Formula; Case; Theory; Remark; Energy of Co in the substitutional position above its ground-state configuration there [eV]; Energy of the Co_Cu–v_Cu pair above the most favourable Co configuration there [eV]
diffusion of Co along the coincidence interface between Cu(111) and N-terminated TiN(111); 4:3 supercell match, relative rotation 30°, with the strain (-2.4% and -2.4%) applied to TiN; r²SCAN; "this method missed its lab check; an idealized interface"; 0.00; 0.27